DFT results

At the r2SCAN+rVV10 level, Y$_8$Si$_3$PTe$_3$ (R$\bar{3}$m, no. 166) shows a N(E$_F$) with SOC of 0.36 per eV per atom.
At the DFT (r2SCAN) level, Ba2Pd4Sn3Bi (P-4m2) shows a N(E$_F$) with SOC of 0.55 per eV per atom.
According to DFT (r2SCAN), LaAgAu (Immm, no. 71) has a N(E$_F$) with SOC of 0.71 per eV per atom.
At the DFT (r2SCAN) level, KWTeO$_6$ (P$\bar{3}$1c, no. 163) shows a N(E$_F$) with SOC of 0.18 per eV per atom.
According to DFT (r2SCAN), Ni$_2$PtCu$_3$ (R$\bar{3}$m, no. 166) has a N(E$_F$) with SOC of 0.71 per eV per atom and a cohesion energy calculated with SO coupling of 4.36 eV atom⁻¹.
At the DFT (r2SCAN) level, CrAu$_4$ (I4/m, no. 87) shows a N(E$_F$) with SOC of 0.27 per eV per atom.
At the DFT (r2SCAN) level, WCo$_3$ (I4/mmm, no. 139) shows a N(E$_F$) with SOC of 0.58 per eV per atom and a cohesion energy calculated with SO coupling of 5.23 eV atom⁻¹.
At the DFT (r2SCAN) level, TaNbP (Pnma, no. 62) shows a N(E$_F$) with SOC of 0.50 per eV per atom and a cohesion energy calculated with SO coupling of 6.57 eV atom⁻¹.
According to r2SCAN+rVV10, Ba$_6$BiTe$_2$At$_3$ (C2/m, no. 12) has a N(E$_F$) with SOC of 0.43 per eV per atom.
According to DFT (r2SCAN), Ir$_2$ZrAl (P4/mmm, no. 123) has a N(E$_F$) with SOC of 0.40 per eV per atom and a cohesion energy calculated with SO coupling of 6.45 eV atom⁻¹.
At the DFT (r2SCAN) level, Y2MgPt4Si3 (P-4m2) shows a N(E$_F$) with SOC of 0.45 per eV per atom and a cohesion energy calculated with SO coupling of 5.55 eV atom⁻¹.
According to DFT (r2SCAN), ordered Hf$_3$In$_{0.25}$Al$_{0.75}$ (P4/mmm, no. 123) has a N(E$_F$) with SOC of 0.80 per eV per atom.